First-principles data

monoclinic Br2Cl3F3 (space group Cm), (001) plane strained biaxially by +0.75% by PBE+D3(BJ) => a-axis lattice constant 8.740 Å, b-axis length 6.679 Å, lattice constant c 6.456 Å, ρ_calc 2.850 g/cc, mean nearest-neighbour (NN) spacing 2.088 Å, shortest Br–neighbor distance in the first coordination shell 1.854 Å
Zr2CN (space group C2/m) by DFT-LDA => a-axis lattice constant 12.20 Å, b-axis length 3.207 Å, lattice constant c 7.767 Å, ρ_calc 7.161 g/cc, mean nearest-neighbour (NN) spacing 2.269 Å, ∠(a, c) of the conventional cell 107.4 degrees
Be2YN2Cl (space group P-6m2), -0.8% biaxial strain in the (0001) plane by GGA-PBE => a-axis lattice constant 3.099 Å, lattice constant c 8.438 Å, ρ_calc 4.032 g/cc, mean nearest-neighbour (NN) spacing 2.002 Å, shortest Y–neighbor distance in the first coordination shell 2.365 Å, longest Y–X distance (X = first-shell neighbor) 2.365 Å
trigonal TaMoS2Se2 (space group P3m1) by PBE+D3(BJ) => a-axis lattice constant 3.290 Å, lattice constant c 12.35 Å, ρ_calc 7.158 g/cc, mean nearest-neighbour (NN) spacing 2.476 Å, shortest Ta–neighbor distance in the first coordination shell 2.448 Å, longest Ta–X distance (X = first-shell neighbor) 2.583 Å
CsCl-type LaZn by r²SCAN => a-axis lattice constant 3.752 Å, ρ_calc 6.421 g/cc, mean nearest-neighbour (NN) spacing 3.250 Å; vs expt.: a = 3.758 Å (cubic)
orthorhombic AuCuSn2 (space group Pnnm), uniaxially strained by -1% along [010] by r²SCAN => a-axis lattice constant 5.280 Å, b-axis length 7.216 Å, lattice constant c 4.374 Å, ρ_calc 9.924 g/cc, mean nearest-neighbour (NN) spacing 2.690 Å, shortest Cu–neighbor distance in the first coordination shell 2.640 Å
2H-CuGaO2, (11-20) plane strained biaxially by -1% by DFT-LDA => a-axis lattice constant 2.927 Å, lattice constant c 11.21 Å, ρ_calc 6.543 g/cc, mean nearest-neighbour (NN) spacing 1.845 Å, shortest Ga–neighbor distance in the first coordination shell 1.955 Å, longest Ga–X distance (X = first-shell neighbor) 1.972 Å; vs expt.: unstrained CuGaO2 (R-3m): density = 6.034 g/cm³ (X-ray)
trigonal Ta2Nb3MoC6 (space group P3m1), (11-20) plane strained biaxially by -2% by GGA-PBEsol => a-axis lattice constant 3.097 Å, lattice constant c 15.00 Å, ρ_calc 10.61 g/cc, mean nearest-neighbour (NN) spacing 2.163 Å, shortest Ta–neighbor distance in the first coordination shell 2.160 Å, longest Ta–X distance (X = first-shell neighbor) 2.207 Å
ZnGe4S5 (space group I4/mmm) by GGA-PBEsol => a-axis lattice constant 3.752 Å, lattice constant c 26.22 Å, ρ_calc 4.644 g/cc, mean nearest-neighbour (NN) spacing 2.515 Å, shortest Ge–neighbor distance in the first coordination shell 2.508 Å, longest Ge–X distance (X = first-shell neighbor) 2.832 Å
cubic Y3TlZnP4 (space group P-43m) by GGA-PBE => a-axis lattice constant 6.488 Å, ρ_calc 4.015 g/cc, mean nearest-neighbour (NN) spacing 2.640 Å, shortest Zn–neighbor distance in the first coordination shell 2.495 Å, longest Zn–X distance (X = first-shell neighbor) 2.495 Å
rhombohedral Ho2Fe15Pb2 (space group R-3m) by GGA-PBE => a-axis lattice constant 8.753 Å, lattice constant c 12.65 Å
hexagonal ZrCo6Ge3Si3 (space group P-6m2), (0001) plane strained biaxially by -1% by GGA-PBEsol => a-axis lattice constant 4.869 Å, lattice constant c 7.649 Å, ρ_calc 7.897 g/cc, mean nearest-neighbour (NN) spacing 2.381 Å, shortest Co–neighbor distance in the first coordination shell 2.339 Å, longest Co–X distance (X = first-shell neighbor) 2.527 Å
tetragonal HfSiO4 (space group P-421m), at p = 2.5 GPa by r²SCAN => a-axis lattice constant 4.469 Å, lattice constant c 5.946 Å, ρ_calc 7.569 g/cc, mean nearest-neighbour (NN) spacing 1.826 Å; vs expt.: HfSiO4 (phase not stated) at ambient pressure: density = 6.97 g/cm³
orthorhombic AlB2N3 (space group Amm2), at p = 1 GPa by PBE+D3(BJ) => a-axis lattice constant 6.501 Å, b-axis length 2.694 Å, lattice constant c 14.43 Å, ρ_calc 2.382 g/cc, mean nearest-neighbour (NN) spacing 1.544 Å, shortest N–neighbor distance in the first coordination shell 1.359 Å
monoclinic Sr3Hf3Al16 (space group C2/m) by GGA-PBE => a-axis lattice constant 27.86 Å, b-axis length 4.491 Å, lattice constant c 7.309 Å, ρ_calc 4.488 g/cc, mean nearest-neighbour (NN) spacing 2.733 Å, ∠(a, c) of the conventional cell 95.60 degrees
wurtzite GaN (space group P63mc), +1.5% biaxial strain in the (0001) plane by GGA-PBEsol => a-axis lattice constant 3.229 Å, lattice constant c 5.147 Å, ρ_calc 5.983 g/cc, mean nearest-neighbour (NN) spacing 1.957 Å, shortest Ga–neighbor distance in the first coordination shell 1.957 Å, longest Ga–X distance (X = first-shell neighbor) 1.964 Å; vs expt.: unstrained GaN (P63mc): density = 6.1 g/cm³ (298 K); unstrained GaN (hexagonal, P63mc): a = 3.19, c = 5.19 Å